DFT results

PBEsol+U gives tetragonal ordered Hf0.5Ti0.5O2 in #119 an atomic volume of 12.7 Å³/atom.

PBE predicts that a (100) surface slab of MnFeB2 (thickness: approx. 7 Å, indexing: ordered cell, substitution: Os for outermost Fe) has a work function φ of 4.74 eV.

PBE predicts that the neutral Zn self-interstitial in monoclinic ordered Cd0.4Zn0.6S in #8 (supercell of 30 atoms) has a displacement d_max of the most displaced host atom of 0.119 Å.

PBE gives a neutral Te-on-S antisite in Cd3SSeTe in Imm2 (30-atom cell) an average outward displacement of the defect's nearest neighbors of 0.226 Å and a displacement d_max of the most displaced host atom of 0.253 Å.

optB88-vdW predicts that NbMo3S8 in Pmm2 (remark: doubtful) has a mean density of states in a window of roughly ±0.4 eV centred on EF of 0.237 states/eV per atom.

PBE predicts that monoclinic TaNbO5 in #6 has a lattice parameter along the a axis of 3.866 Å, a unit cell dimension b of 3.882 Å and a length of lattice vector c of 6.841 Å.

HSE06 gives a 2D slab of AlB3N4 an electron affinity of 1.29 eV.

SevenNet-l3i5 (machine-learned potential) predicts that rhombohedral TiCrC2 in #166 has a stiffness matrix element C44 of 147.2 GPa, a polycrystalline Poisson's ratio ν (Hill average) of 0.287, a longitudinal wave speed cL in a polycrystal of 8.658 km/s, a transverse elastic wave velocity in the polycrystal of 4.729 km/s and a θD from elastic constants of 748.2 K.